First-principles data

r²SCAN with spin–orbit coupling gives Cs2LiCo(CN)6 (#225) an electronic band gap at the r2SCAN+SOC level of 4.77 eV.
r²SCAN with spin–orbit coupling predicts that Ca2Hf3S8 (#12) has an electronic band gap at the r2SCAN+SOC level of 1.89 eV.
r²SCAN with spin–orbit coupling predicts that LuSbI6 (#5) has an electronic band gap at the r2SCAN+SOC level of 2.36 eV.
r²SCAN with spin–orbit coupling gives Zn2P2S7 (#5) an electronic band gap at the r2SCAN+SOC level of 2.66 eV.